PBEsol gives one Co adatom on strained Ti(0001) (ε_xx = ε_yy = +3%) (remark: functionals disagree on its spin) a shortest distance to an Ti atom at the transition state of the lowest-barrier hop of 2.20 Å, an elevation above the unadsorbed surface's outermost atom at the activated state of the easiest hop of 1.52 Å and an unsigned Hirshfeld spin moment of the adatom in the transition state for the easiest hop of 0.05 Bohr magnetons.